| compound | symmetry | method | result |
|---|---|---|---|
| ZrTa₅C₆ | C2/m | r²SCAN | K0 321 GPa |
| YMnGe | Pnma | r2SCAN+rVV10 | density 6.05 g/cm^3; decomposition energy ΔEd (compound minus competing phases) 12 meV/atom; cohesive energy (E_coh) 4.68 eV/atom; N(EF) 0.50 per eV per atom |